With PBEsol ΔSCF on r2SCAN+rVV10 geometries, we obtain for a Si atom (bonded to 3 H and N) of intact adsorbed trisilylamine on adsorbate-free Cu (111) facet (coverage 1.14 per nm²) (remark: not checked against measurements) a Si 2p3/2 binding energy shift relative to Si bonded to 3 H and N in gas-phase SiH3(NSi2H6), with the work function of the adsorbate-free surface added of -1.19 eV.

With HSE06 ΔSCF on r2SCAN+rVV10 geometries, we obtain for a Si atom (in Cl4Si2; bonded to Cl and Si, and to 2 O of the surface) of the adsorbed product of the step O-H* + O-Si(SiCl3)Cl2* → (O)2Si(SiCl3)Cl* + HCl (earlier: Si2Cl6 binds at O-H and loses Cl as HCl; SiCl3 = trichlorosilyl) on am-SiO2 with a surface OH concentration of 4.1 per nm² (coverage 0.69 per nm²) (remark: not checked against measurements; one small patch, and a learned potential made the glass; the surface is metastable, as it has a lower form; the product may have lower forms) a ΔE_B(Si 2p3/2) relative to Si coordinated by 3 Cl and one Si in Si2Cl6 gas of -0.64 eV.